Calculated properties

[transition-state theory on r2SCAN+rVV10 (no better than guessing on published processes)] bare Pt(111) versus amorphous HfO2 with 6.7 OH per nm², initial uptake of MoO2Cl2 with no inhibitor, precursor at 10 Pa (remark: this method missed its lab check on sticking probabilities; first steps on ideal surfaces, not a film's selectivity; one patch of a glass that a learned potential made; this approach missed its lab check on selectivity; uptake on Pt(111) is rough): log10 of the uptake rate on Pt(111) over that on HfO2 (250 °C) = -0.2